Simulation summary

film of K2Te (111) [Fm-3m] on CaCd2As2 (0001) [P-3m1]; r²SCAN+rVV10; interface separation energy: 0.420 J m⁻²; closest atomic contact across the interface: 2.79 Å; interface dipole Δ: -1.98 eV
film of NiSi (111) [Pnma] on ZnSnSb2 (110) [I-42d]; r²SCAN+rVV10 (remark: this method failed a lab check: work of separation); interface separation energy: 1.75 J m⁻²
film of Ir (111) [Fm-3m] on BaTiF6 (11-20) [R-3m]; r²SCAN+rVV10; closest atomic contact across the interface: 2.31 Å; interface dipole Δ: 0.660 eV
film of ZnSiN2 (100) [Pna21] on HgCdO2 (100) [C2/m]; r²SCAN+rVV10; interface separation energy: 1.58 J m⁻²; closest atomic contact across the interface: 1.68 Å; interface dipole Δ: 0.897 eV
film of Au (111) [Fm-3m] on BaO2 (001) [I4/mmm]; r²SCAN+rVV10; closest atomic contact across the interface: 2.72 Å; interface dipole Δ: 1.05 eV
film of Nb2O5 (111) [C2/c] on TeO2 (110) [P41212]; r²SCAN+rVV10; interface separation energy: 0.784 J m⁻²; closest atomic contact across the interface: 1.97 Å; interface dipole Δ: 0.829 eV
NaNbO3/CaZrO3 interface, pseudomorphic on GdScO3(001); a dielectric-dependent hybrid + spin-orbit coupling; ΔEv (NaNbO3 relative to CaZrO3): 0.499 eV; calculated bandgap of NaNbO3: 3.26 eV; calculated bandgap of CaZrO3: 6.20 eV
Rb2HfTe3O12 in R-3m; r2SCAN; net magnetic moment μ: 0.00 Bohr magnetons per atom
bilayer with ZrNBr on top of TiNBr; r²SCAN+rVV10; interlayer binding energy: 12.1 meV/Å^2; d_int: 3.47 Å; interface dipole Δ: -0.00193 eV
(001) UNiAs2 surface in P4/nmm; r2SCAN; γ_surf: 1.04 J m⁻²
SiTe in R3m; HSE06; calculated energy band gap: 0.12 eV [measured: SiTe (amorphous): optical gap 1.24 eV (mobility edge to mobility edge transition, pump-probe reflectivity)]
film of TmAu (100) [Pm-3m] on SrBi2Ta2O9 (100) [Cmc21]; r²SCAN+rVV10 (remark: this method failed a lab check: work of separation); interface separation energy: 4.31 J m⁻²
Fddd BaAu2P4(011) on P-3m1 ZrSe2(0001); r²SCAN+rVV10; interface separation energy: 0.508 J m⁻²; closest atomic contact across the interface: 2.39 Å; interface dipole Δ: -0.327 eV
ScAlN2 (010) [Pmc21] [wurtzite (10-10)] on top of BiVO4 (010) [C2/c]; r²SCAN+rVV10 with HSE06 band edges; ΔEv (ScAlN2 relative to BiVO4): 0.765 eV; ΔEc (ScAlN2 relative to BiVO4): 1.84 eV
Al2O3 (100) [C2/m] with a Co2MnGe (100) [Fm-3m] overlayer; r²SCAN+rVV10 with HSE06 band edges (remark: this method failed a lab check: a barrier's change between two metals on one substrate); φBn: 1.86 eV; φBp: 4.78 eV
F-43m BN(110) on P-6m2 InSe(0001); r²SCAN+rVV10 with HSE06 band edges; ΔEv (BN relative to InSe): -2.11 eV; ΔEc (BN relative to InSe): 2.58 eV
film of K2PtS2 (001) [Immm] on AgInSe2 (110) [I-42d]; r²SCAN+rVV10; interface separation energy: 0.377 J m⁻²; closest atomic contact across the interface: 3.22 Å; interface dipole Δ: -2.46 eV
film of FeCo (110) [Pm-3m] on Ba3In2O6 (001) [I4/mmm]; r²SCAN+rVV10; closest atomic contact across the interface: 1.84 Å; interface dipole Δ: 1.77 eV
film of FePd (001) [P4/mmm] on MgO (100) [Fm-3m]; r²SCAN+rVV10; closest atomic contact across the interface: 2.53 Å; interface dipole Δ: 1.35 eV
film of Ca2Ta2O7 (100) [Fd-3m] on CaWO4 (001) [I41/a]; r²SCAN+rVV10; interface separation energy: 1.25 J m⁻²; closest atomic contact across the interface: 2.13 Å; interface dipole Δ: -0.0696 eV
Sb2AsS2 (20-1) [C2/m] on top of NaCl (110) [Fm-3m]; r²SCAN+rVV10 with HSE06 band edges; ΔEv (Sb2AsS2 relative to NaCl): 3.18 eV; ΔEc (Sb2AsS2 relative to NaCl): -2.90 eV
film of YP (100) [Fm-3m] on PrPt2 (100) [Fd-3m]; r²SCAN+rVV10; interface separation energy: 1.92 J m⁻²; closest atomic contact across the interface: 2.36 Å; contact potential difference Φ(YP) − Φ(PrPt2): -0.222 eV
bilayer with MoTeS on top of MoxW1−xSe2 (x = 0.25); HSE06 with r²SCAN's spin-orbit shift; calculated bandgap of Mo0.25W0.75Se2: 1.74 eV; calculated bandgap of MoTeS: 1.49 eV
Sr-terminated orthorhombic perovskite-structured SrSnO3 (010) covered by CuPd (110); r²SCAN+rVV10 with HSE06 band edges; φBn: 0.821 eV